When monoclinic Ni3AlO6 [#11] is calculated with r²SCAN, the mean atomic volume is 9.6 Å³ per atom.